Computed values

Tl2SeI4 (I4/mmm) was studied in DFT (PBEsol), where its lowest zone-center optical phonon frequency (negative if imaginary) equals 21.05 cm^-1.